At the HSE06 level, Zn2Cd2OTe3 in C2 shows a mean distance from the O site to its 4 nearest neighbours of 2.133 Å.
According to r2SCAN, Al4Se3O2 in C2/m has a mean distance from the O site to its 4 nearest neighbours of 1.996 Å.